Simulation summary

DFT-LDA predicts that K₂AuAgTe₂ (C2/m) has a volume of 32.7 Å³ per atom.